Calculated properties

| compound | case | method | remark | ionization potential [eV] |
|---|---|---|---|---|
| InGaSe2 | sheet | DFT (PBE) | doubtful | 5.87 |
| molybdenum disulfide | sheet | AM05 | - | 5.88 |
| Al2SeS | sheet | hybrid DFT (HSE06) | - | 6.64 |
| InTeI | sheet | DFT (PBE) | - | 6.17 |
| bismuth telluroiodide | sheet | DFT (PBEsol) | doubtful | 5.88 |
| InBiSb4Se6Te3 | sheet, biaxial strain ε_∥ = +2.4% | HSE06@PBE | doubtful | 5.70 |
| ZrSnS4 | sheet | DFT (PBE) | - | 6.53 |
| NiSnO2Cl2 | sheet, +1.5% uniaxial strain along the shortest lattice vector | rSCAN | doubtful | 4.83 |
| antimony telluride | sheet, biaxial strain ε_∥ = +1.5% | HSE03 | - | 5.20 |
| CdF2 | sheet | DFT (LDA) | - | 9.02 |
| Ti2SeTe3 | sheet | DFT (PBE) | doubtful | 5.17 |
| NiO8Cl2 | sheet, biaxial strain ε_∥ = +1% | DFT (r2SCAN) | - | 8.69 |
| SnCdO2 | sheet | DFT (PBEsol) | doubtful | 3.64 |
| InGaS2 | sheet, biaxial strain ε_∥ = +1% | DFT (PBEsol) | doubtful | 6.15 |
| Bi3SbS3Te3 | sheet | DFT (r2SCAN) | doubtful | 5.88 |
| zinc thiogallate | sheet | hybrid DFT (HSE06) | - | 5.85 |
| HfZrP2Br2 | sheet, on the lattice of HfZrP2Cl2 | DFT (PBEsol) | doubtful | 6.46 |
| WSeS | sheet, +2.25% uniaxial strain along a shortest lattice vector | LAK | doubtful | 5.42 |
| GeSe | sheet | DFT (PBE) | - | 4.69 |
| Sb2SeTe2 | sheet, +1.6% biaxial strain in its plane | WC | doubtful | 5.06 |
| WPCl | sheet | DFT (PBE) | doubtful | 6.29 |
| ZrSSe | sheet, in the unit cell of SnSSe | HSE06@PBE | doubtful | 6.46 |
| tungsten ditelluride | sheet, uniaxial strain of -1.6% in the sheet plane, transverse to the shortest primitive vector | HSE06@PBE | doubtful: the step to a band edge, which was taken from another method's bands, may not hold here | 4.81 |
| indium monosulfide | sheet, in the unit cell of InSe | PBE+D2 | - | 6.32 |